{"compound": "Cd2SnO4 (cadmium orthostannate)", "space_group": "Pbam", "method": "PBEsol", "remark": "without LO-TO splitting", "top zone-centre optical mode [cm⁻¹]": 587}
{"compound": "Ti4PtLi", "space_group": "P4/mmm", "method": "PBEsol", "remark": "without LO-TO splitting", "top zone-centre optical mode [cm⁻¹]": 390}
{"compound": "SrCu4P2", "space_group": "R-3m", "system": "on the lattice of BaCu4P2", "method": "r²SCAN", "remark": "without LO-TO splitting", "top zone-centre optical mode [cm⁻¹]": 266}
{"compound": "MgLaCuGa2", "space_group": "I-4m2", "method": "PBEsol", "remark": "without LO-TO splitting", "top zone-centre optical mode [cm⁻¹]": 281}